bare TiN(100), reaction APTES → Si(OEt)2(C3H8N)* + OEt* (APTES = (3-aminopropyl)triethoxysilane), 1.16 nm² cell by r2SCAN+rVV10 (remark: crowded by its periodic images) => Bader charge on the reacting Ti atom in the transition state 1.98 e, Bader charge on the reacting N atom in the transition state -2.09 e, Bader charge on the reacting Si atom in the transition state 3.13 e, Bader charge on the reacting O atom in the transition state -1.23 e